* Pb4TeS3 in Pm-3m: PBEsol (remark: doubtful: the cell and its end members may not have kept one structure) formation energy referenced to the Fm-3m phases of PbS and PbTe 75.97 meV per atom